Computed values

Zn₂CdS₂Se [R3m], neutral vacant zinc site (next to 4 S), 24-atom cell, μi = μi(pure element) / r2SCAN / formation energy: 4.1 eV